Computed values

Compound; Space group; Theory; Atomic volume [Å3/atom]
PrAgO3; R-3c; PBEsol; 13.1